DFT results

α-cristobalite SiO2(101) surface with 4.9 single silanol groups per nm², band of the Si-O stretch of OH bonded to Si (mixed with the motion of the slab's own bonds; the higher in wavenumber of 2 such; one mode per cell) at the reacting site after the step O-H* + HfCp(NMe2)3 → O-Hf(C5H5)(NMe2)2* + HNMe2, 1.6 nm² cell / r²SCAN+rVV10 (remark: the product may have lower forms) / d_avg of the bonds involved in the stretching mode 1.609 Å / bond-projected interatomic force constant in Cartesian coordinates 27.8 eV/Å² / contribution of the assigned motion to the band 62 %
oxidation of the In–P bond in the InP cluster model InCl2(H2O)-PH2 by Br2 in aqueous solution, 3 further explicit waters, etchant at 1 mol/L, multistep oxidation / PBE0-D3(BJ)/SMD//B3LYP-D4 (remark: this method missed its lab check; includes the metal's uptake of water; the metal may hold too few waters) / Gibbs free energy of the reactant complex relative to the separated reactants at 25 °C 10.1 kJ mol⁻¹ / Gibbs energy of the intermediate relative to the separated reactants (with the bond whole and no new group other than water on the metal after the oxidant has split, 25 °C) -155.9 kJ/mol / relative Gibbs energy of the post-reaction complex (25 °C, separated reactants as zero) -234.9 kJ mol⁻¹
a-HfO2 slab with 6.7 surface OH per nm², reaction O-H* + Hf(MeCp)2Me(OMe) → O-Hf(MeCp)2(OMe)* + CH4 (Hf(MeCp)2Me(OMe) = methoxo(methyl)bis(methylcyclopentadienyl)hafnium) at a full inhibitor layer of (dimethylamino)trimethylsilane (bound by SiMe3(NMe2) + H* → SiC3H9* + C2H7N; 2.5 per nm²), 1.19 nm² cell / r²SCAN+rVV10 (remark: not checked against measurements; a surface atom is drawn up, over an unknown barrier; one patch of a glass that a learned potential made) / ΔE, separated reactants → adsorbed products -0.27 eV / net reaction energy with reactants and products at infinite separation -0.43 eV
Al (space group Fm-3m), in hydrostatic tension / DFT-r2SCAN / minimum phonon frequency over q-points commensurate with a small supercell at an average linear strain of 10% (excluding acoustic modes at Γ, imaginary given as negative) 1.52 THz
Mo(110) with one in four surface atoms substituted by W / RPBE (remark: the added element's arrangement is assumed) / E_vac − E_F 4.50 eV
Si(100)-2×1 slab with the dangling bond of every dimer atom saturated by one H, reaction Si-H* + AlMe2(OiPr) → Si-Me* + AlHMe(OiPr) (ligand's swap with surface hydrogen), 1.18 nm² cell / r²SCAN+rVV10 / Δμ_⊥ per cell (TS minus unreacted surface, positive toward vacuum) -0.05 e Å / Hirshfeld charge Q_Hirsh (reacting Si, TS) 0.13 e / Hirshfeld charge Q_Hirsh (reacting H, TS) -0.09 e / Hirshfeld charge Q_Hirsh (reacting Al, TS) 0.46 e / Hirshfeld charge Q_Hirsh (reacting C, TS) -0.21 e / change in outward dipole moment per cell from the pre-reaction to the post-reaction surface (any gaseous product removed) 0.11 e Å
amorphous Al2O3/amorphous Si3N4 heterostructure, Al atom (bonded to 3 O at 1.74 to 1.80 Å and 1 N at 1.88 Å; 1.4 Å into the amorphous Al2O3 from the interface) in a stack / r²SCAN ΔSCF on HSE06 geometries (remark: atoms' shifts narrowly missed their lab check; one small model of the interface; the frozen core made Al's shifts 12% off in test molecules) / Al 2p CLS vs. mean BE inside a-Al2O3 0.12 eV
an isolated pair of neutral Cl and Hf atoms, lowest electronic state found, spin-unrestricted / scalar-relativistic Hartree-Fock (remark: unlike r2SCAN's) / net number of unpaired electrons at 1 Å 5 / net number of unpaired electrons at 1.1 Å 5 / net number of unpaired electrons at 1.2 Å 5
gaseous Ge(SMe)4, name: tetrakis(methanethiolato)germane / ωB97X-D3(BJ) / net atomic charge of germanium in the Hirshfeld scheme 0.28 e / Hirshfeld charge on each methanethiolato ligand -0.07 e
aqueous oxidation of the Ge-Ge bond of GeH2(GeH3)-GeH3 (a cluster model of germanium) by H2O2 with F⁻, 3 further explicit waters, etchant at 1 mol/L, its parts already together, one-step oxidation / ωB97M-V/SMD//B3LYP-D4 (remark: this method missed its lab check; probably too high, as this functional overestimates saddles with a long O-O bond) / Gibbs energy of the transition state relative to the separated reactants (2 Ge-O bonds form, Ge-Ge breaks, O-O breaks and 2 H transfers, 25 °C) 171.9 kJ/mol
gas-phase reaction SiMe3(NHtBu) → SiMe3(NH2) + Me2C=CH2 / ωB97M(2)//PBE0-D3(BJ) (remark: not checked against measurements) / heat of reaction at 298 K (ΔH, negative if exothermic) 62.3 kJ mol⁻¹
amorphous InGaZnO4, O atom (bonded to 1 Ga and 3 Zn; 3.73 Å from the defect) at interstitial H (charge +1; as a hydroxyl; nearest metals Zn at 2.3 Å, Zn at 2.4 Å, Zn at 2.5 Å, In at 2.5 Å and In at 2.7 Å) / LAK on r²SCAN geometries (remark: such values missed their lab check; a learned potential made the glass) / ¹⁷O C_Q -1.86 MHz